Computed values

- 3C-carborundum, Co$_{Si}$, neutral, 1 unpaired electron: PBEsol (remark: rough, as its spin state depends on the k-points) nearest-neighbor Co–C distance (4 C atoms) 1.90 angstrom